First-principles data

compound, symmetry, case, method, remark, result
tetragonal Ti₂NbZn₃, P4/mmm, "(1 1 0) surface, 7.9 Å thick film", HSE06, doubtful: it includes the strain energy of another functional's geometry, surface energy 2.01 J/m^2
orthorhombic ZrRh₈Sb₂, Immm, "(0 0 1) surface, 6.1 Å thick film", HSE06, -, work function 4.80 eV